gas-phase reaction SiMeCl3 + H2O → SiCl3(OH) + CH4 | CCSD(T)//PBE0-D3(BJ) | reaction enthalpy at 298 K -91.2 kJ/mol
low-density amorphous InGaZnO₄ (4.75 g/cm³), O atom (bonded to 2 In and 1 Ga; 2.50 Å from the defect) at interstitial H (charge -1; as H on metal; nearest metals Ga at 1.7 Å, In at 2.0 Å, In at 2.4 Å, In at 3.2 Å and Ga at 3.4 Å) | LAK on r2SCAN geometries (remark: such values missed their lab check; a learned potential made the glass; usually not the lowest form at this charge) | quadrupole coupling C_Q of ¹⁷O -3.77 MHz
Si, substitutional indium atom adjacent to a substitutional indium atom, charge 0, atom: Si with 3 Si at 2.33 to 2.36 Å and 1 In at 2.49 Å, 2.5 Å from the defect | HSE06 ΔSCF on r2SCAN geometries (remark: such values missed their lab check; one k-point can split like atoms by about 0.3 eV; the frozen core may make Si's shifts 10 to 20% too large) | core-level Si 2p binding-energy shift (relative to the perfect crystal) -0.36 eV
an isolated pair of neutral B and W atoms, lowest electronic state found, head-on collision, by centre-of-mass energy | scalar-relativistic Hartree-Fock (remark: not checked against measurements; lacks spin-orbit coupling, which matters here) | distance of closest approach (at 1 eV) 1.662 Å | distance of closest approach (at 3 eV) 1.542 Å | distance of closest approach (at 10 eV) 1.310 Å | distance of closest approach (at 30 eV) 1.073 Å | distance of closest approach (at 100 eV) 0.826 Å | distance of closest approach (at 300 eV) 0.616 Å
2H-WS₂ (space group P63/mmc) doped with 2.3×10²¹ cm⁻³ niobium occupying 12.5% of the tungsten sites, periodically doped bulk layered solid, neutral dopants, cell held at the pristine r2SCAN+rVV10 size and shape, no spin-orbit interaction | LAK on r2SCAN+rVV10 geometries (remark: the same calculation in HSE06 missed its lab check) | optical effective mass (undoped host with as many holes in rigid bands) 0.848 m_e | unscreened plasma energy (undoped host with as many holes in rigid bands) 1.93 eV
gas-phase reaction BH3 → BH + H2 | r2SCAN-D4//PBE0-D3(BJ) (remark: not checked against measurements; the program warned about an electronic state) | reaction enthalpy at 298 K 368.8 kJ/mol
gallium nitride (GaN), oxygen atom occupying a nitrogen lattice site adjacent to hydrogen at an interstitial site, charge 0, Cs symmetry, local vibrational mode: the highest of 4 | RPBE at r2SCAN's lattice | harmonic wavenumber 1721 cm-1
bare α-Al2O3(0001), O atom (bonded to Mo, and to Al of the surface) of intact adsorbed MoOCl4, coverage 0.73 per nm² | r2SCAN ΔSCF on r2SCAN+rVV10 geometries (remark: not checked against measurements; partly dissociated, with a bond stretched by over 18%; a bond of the surface opens; less sure, as electrons probably drifted into a level that the hole pulls down) | core-level O 1s binding-energy shift (relative to O bonded to Mo in gaseous MoOCl4) -1.75 eV | final-state (screening) part of the O 1s shift (relative to O bonded to Mo in gaseous MoOCl4) -1.24 eV
amorphous In-Ga-Zn-O (In:Ga:Zn = 1:1:2), O atom (bonded to 1 Ga and 2 Zn; 2.82 Å from the defect) at an O vacancy holding two H (charge 0; as two H on metals; the missing O was bonded to 2 In and 2 Zn; nearest metals Zn at 2.1 Å, Zn at 2.2 Å, In at 2.2 Å, In at 2.5 Å and Zn at 3.5 Å) | LAK on r2SCAN geometries (remark: such values missed their lab check; a learned potential made the glass) | quadrupole coupling C_Q of ¹⁷O 4.01 MHz
clean Ir(111) surface, surface Ir atom (bonded to 9 Ir, and to C of the adsorbate; 0.1 Å above the adsorbate-free surface's top heavy atom; one of 2 alike) beside intact adsorbed benzene, 0.98 nm⁻² coverage | RPBE ΔSCF on r2SCAN+rVV10 geometries (remark: its lab check passed, but had no case like this) | core-level Ir 4f7/2 binding energy (from the Fermi level, calibrated to one measured line) 60.42 eV | core-level Ir 4f7/2 binding-energy shift (relative to the substrate's own line) -0.39 eV
tetragonal GeO₂, nitrogen atom occupying an oxygen lattice site adjacent to hydrogen at an interstitial site, charge 0, atom: N with 1 H at 1.02 Å, 3 Ge at 1.92 to 1.93 Å and 1 O at 2.49 Å, part of the defect | r2SCAN ΔSCF (remark: such values missed their lab check) | core-level N 1s binding-energy shift (relative to N on O's site at charge -1) 2.22 eV | initial-state part of the N 1s shift (relative to N on O's site at charge -1) 2.04 eV | final-state (screening) part of the N 1s shift (relative to N on O's site at charge -1) 0.18 eV
monoclinic Ga₂O₃, beryllium atom occupying a gallium lattice site, 1 × 10²⁰ defects per cm³ on tetrahedral gallium sites, each of charge -1, excluding scattering by free electrons and holes | HSE06 (partly with r2SCAN force constants) + T-matrix and Boltzmann transport (remark: the same calculation in r2SCAN missed its lab check on dopants that give free carriers; the defect's scattering is probably a little low; the change in the bonds probably reaches beyond the atoms calculated) | mean phonon-defect scattering rate (1.5 THz) 0.62 ns⁻¹ | mean phonon-defect scattering rate (2 THz) 2.7 ns⁻¹ | mean phonon-defect scattering rate (3 THz) 9.3 ns⁻¹ | mean phonon-defect scattering rate (4 THz) 48 ns⁻¹ | mean phonon-defect scattering rate (6 THz) 70 ns⁻¹
(Gd,Sc):Hf₀.₅Zr₀.₅O₂, tetragonal P42/nmc, 6.25% Gd plus 6.25% Sc cation-site substitution with compensating vacancies on 3.12% of O sites, fully relaxed, single Hf₁₄Zr₁₄Gd₂Sc₂O₆₂ SQS | LDA (remark: the same calculation in r2SCAN+rVV10 missed its lab check) | mean static permittivity (at fixed strain) 32.9 | lowest principal static permittivity (at fixed strain) 22.7 | middle principal static permittivity (at fixed strain) 36.7 | highest principal static permittivity (at fixed strain) 39.3
4H-SiC, platinum atom occupying a carbon lattice site, 4H polytype, quasicubic carbon site, +2 charge state, defect density 1 × 10²⁰ cm⁻³, without phonon-electron scattering | HSE06 (partly with r2SCAN force constants) + T-matrix and Boltzmann transport (remark: the same calculation in r2SCAN missed its lab check on dopants that give free carriers; the defect's scattering is probably a little low; from a small supercell, whose images affect the defect strongly) | mean phonon-defect scattering rate from the force-constant change alone (2 THz) 0.17 ns⁻¹ | mean phonon-defect scattering rate from the force-constant change alone (3 THz) 0.97 ns⁻¹ | mean phonon-defect scattering rate from the force-constant change alone (4 THz) 5.9 ns⁻¹ | mean phonon-defect scattering rate from the force-constant change alone (6 THz) 46 ns⁻¹ | mean phonon-defect scattering rate from the force-constant change alone (8 THz) 150 ns⁻¹ | mean phonon-defect scattering rate from the force-constant change alone (12 THz) 140 ns⁻¹
gas-phase reaction NbF5(NCMe) → NbF5 + MeCN, NCMe: acetonitrile | PBE0-D3(BJ) (remark: not checked against measurements) | bond dissociation enthalpy at 298 K 76.2 kJ/mol | reaction entropy at 298 K and 1 bar 144 J/(mol K)
clean (010) facet of α-MoO₃, ligand transfer O* + CF4 → O-CF3* + F*, which hands F to a top Mo atom (originally bonded to 6 O), 1.29 nm² surface cell | HSE06-D3(BJ)//r2SCAN+rVV10 (remark: not checked against measurements; the slab may be too thin) | adsorption energy before reaction (negative if bound) -0.11 eV | reaction energy (from the separated reactants to the product) 0.71 eV
a-InGaO (In:Ga = 1:2), O atom (bonded to 2 In and 2 Ga; 3.92 Å from the defect) at interstitial H (charge -1; as a hydroxyl; nearest metals Ga at 2.4 Å, In at 2.5 Å, In at 2.8 Å, Ga at 2.9 Å and Ga at 3.0 Å) | LAK on r2SCAN geometries (remark: such values missed their lab check; a learned potential made the glass; it may ionize in a larger cell; metals trap two of the electrons, and in HSE06 such forms are almost never as stable as charge +1) | quadrupole coupling C_Q of ¹⁷O -2.84 MHz
gas-phase oxygen transfer Ru(PhEt) + N2O → RuO(PhEt) + N2, PhEt: ethylbenzene | ωB97X-D3(BJ) (ωB97X-V for some structures) | transition-state entropy at 298 K and 1 bar (relative to the separated reactants, triplet path, step 1 of 2) -160.8 J/(mol K) | zero-point contribution to the transition-state enthalpy (relative to the separated reactants, triplet path, step 1 of 2) 3.5 kJ/mol
a-InGaO (In:Ga = 1:5), O atom (bonded to 1 In and 2 Ga; 2.53 Å from the defect) at an O vacancy holding one H (charge -1; as H on metal; the missing O was bonded to 1 In and 3 Ga; nearest metals Ga at 1.5 Å, Ga at 2.1 Å, Ga at 2.1 Å, In at 2.3 Å and In at 3.5 Å) | r²SCAN (remark: such values missed their lab check; a learned potential made the glass; metals trap two of the electrons, and in HSE06 such forms are almost never as stable as charge +1) | quadrupole coupling C_Q of ¹⁷O 4.57 MHz | field-gradient asymmetry η 0.59
h-BN (P63/mmc), interstitial Ni, with the pure elements as reservoirs | HSE06 (remark: a lower state may be missing; a hybrid suits this metal reservoir poorly; not checked against measurements) | formation energy with Fermi level in mid gap 2.77 eV | most stable charge with Fermi level in mid gap 1 e | formation energy with Fermi level at valence band top (charge +2) -0.74 eV | formation energy with Fermi level at valence band top (charge +1) 0.01 eV | formation energy with Fermi level at valence band top (charge 0) 3.00 eV | formation energy with Fermi level at valence band top (charge -2) 13.62 eV
cation-codoped polar orthorhombic Hf₀.₅Zr₀.₅O₂ containing Gd (12.5% of cation sites) and Nb (12.5% of cation sites), fully relaxed, one Hf₁₂Zr₁₂Gd₄Nb₄O₆₄ SQS, uniform shift-across (SA) switching path through Pbcm, O passing through the cation planes | r2SCAN+rVV10 (remark: this method missed its lab check; real films switch at far lower fields) | intrinsic coercive field from the path's steepest slope (forward) 13.8 MV/cm | intrinsic coercive field from the path's steepest slope (backward) 14.2 MV/cm
hexagonal Ru (#194), cleavage along a (0001) plane doped with Sc at Ru sites, Sc areal density 3.95 nm⁻², i.e. 1 per 4 in-plane primitive cells, uncharged cell, interlayer spacing 2.13 Å at the cut | r²SCAN | traction (at a rigid opening of 2.2 Å) 7.59 GPa
interstitial hydrogen in amorphous indium gallium zinc oxide (In:Ga:Zn = 10:1:1) | HSE06 (relaxed in HSE06) (remark: a learned potential made the glass; not checked against measurements; leaves out levels buried in the valence band; some of its traps are shallow in r2SCAN, and may ionise in a larger cell) | standard deviation over sites of the filled Kohn-Sham defect level (charge -1, as a hydroxyl beside two trapped electrons) 0.31 eV
second transition state in the aqueous cleavage of the Si-H bond of Si(GeH3)2F-H (a cluster model of SiGe) by HF, 3 further explicit waters, etchant at 1 mol/L, associative path; at this point: Si-H breaks and H transfer | ωB97M-V/SMD//B3LYP-D4 | Si-H Wiberg bond order (bond to the leaving group) 0.37 | intrinsic atomic orbital charge on the central Si 1.09 e | intrinsic atomic orbital charge on the leaving H -0.28 e
gas-phase reaction Hf(iPr)4 → Hf(iPr)3 + iPr | a collision-limit estimate on ωB97M-V//PBE0-D3(BJ) (remark: not checked against measurements) | log10 of an upper bound on the high-pressure rate constant in s⁻¹ (200 °C) -13.8 | log10 of an upper bound on the high-pressure rate constant in s⁻¹ (300 °C) -7.8 | log10 of an upper bound on the high-pressure rate constant in s⁻¹ (400 °C) -3.6
Li/V co-substituted AlN in the layered hexagonal phase, kept flat, with cation-site fractions of 16.7% and 16.7%, respectively, fully relaxed, single Al₃₂Li₈V₈N₄₈ SQS | PBEsol (remark: not checked against measurements; a structure wasn't relaxed in its final electronic state; a structure has almost no gap, so the k-mesh may be too coarse; an electronic state is unsure; sensitive to the k-mesh or electronic state) | energy relative to the wurtzite phase 2.2 meV per formula unit
cubic BAs (F-43m), Na on B's site, with the pure elements as reservoirs | r2SCAN with HSE06 band edges (remark: not converged with the cell's size; not checked against measurements) | formation energy with Fermi level in mid gap 4.67 eV | most stable charge with Fermi level in mid gap 0.00 e
an O vacancy near the interface of HfO2/SiO2 on Si(001), 0.3 Å into the Si from interface 1, the upper (001) face of Si against SiO2, total charge 0, reaction: Si-Si + NH3 → Si-NH2 + H-Si | RPBE + transition-state theory with a kT/h prefactor (remark: one path at one site in one model; not checked against measurements) | log10 of the zero-point-corrected forward rate per second (at 125 °C) -33.0 | log10 of the zero-point-corrected forward rate per second (at 400 °C) -14.0 | log10 of the zero-point-corrected reverse rate per second (at 125 °C) -1.5 | log10 of the zero-point-corrected reverse rate per second (at 400 °C) 4.6
anatase TiO2 with 1 Si for Ti in 8 formula units, stress-free, space group P-42m, the ideal anatase cell's axes a ≤ b, single domain at 0 K and fixed strain | PBEsol (remark: the same calculation in r2SCAN+rVV10 missed its lab check) | mean static permittivity 38.8 | static permittivity along a 45.6 | static permittivity along b 45.6 | static permittivity along c 25.2
wet-etch step in which HF in water breaks the Si-H bond of SiF₃-H, 3 additional explicit water molecules, 1 M etchant, associative mechanism | ωB97M-V/SMD//B3LYP-D4 (remark: this method missed its lab check; the change with temperature is unreliable) | Gibbs energy barrier at 80 °C (largest rise from the reactants or any minimum reached first) 57.7 kJ/mol | log10 of the Eyring rate per bond in s⁻¹ (80 °C, 1 mol/L of etchant) 4.3
cubic strontium titanium oxide (SrTiO₃) (#221), (100) surface plane, cubic perovskite structure, 15.6 Å slab, relaxed in the 1×1 cell, cut between atomic planes 1.95 Å apart, with Sr and O outermost on one side and Ti and O on the other, on the side cut with Sr and O outermost, for the outermost O atom | r²SCAN (remark: in r2SCAN the structure is unstable, or nearly so, even before it's strained; may depend on the slab's thickness) | outward displacement from the bulk site 0.00 Å | lateral displacement from the bulk site 0.00 Å | Bader charge -1.38 e | shortest O-Ti distance 1.895 Å
polar Pca2₁ Hf₀.₅Zr₀.₅O₂ containing Gd on 6.25% of cation sites together with compensating O-site vacancies on 1.56% of O sites, (111) film, -3% biaxial strain, one Hf₁₅Zr₁₅Gd₂O₆₃ SQS | LDA (remark: not checked against measurements) | lattice constant a 5.138 Å | lattice constant b 4.972 Å | lattice constant c 5.020 Å